Simulation summary

Crystal	Space group	System	Functional	Remark	Result
HfPtSi	F-43m	2.5 GPa	HSE06	-	calculated minimum direct band gap 2.745 eV
GaPSSe3	P1	-	AM05	-	electron band mass 0.81 m0
MgHg6Se6Te	R3m	-	PET-OMat-S+D3(BJ) (machine-learned potential)	without LO-TO splitting	highest optical phonon frequency at Γ 305 cm^-1
NbAuAl2	P4/mmm	+2% (100) biaxial strain	r²SCAN	-	c 3.832 Å; D_calc 8.684 g/cm³; average nearest-neighbor distance 2.793 Å; shortest center-to-vertex distance in the Al coordination polyhedron 2.793 Å; longest center-to-vertex distance in the Al coordination polyhedron 2.930 Å; strain along the (100) plane normal -1.836 %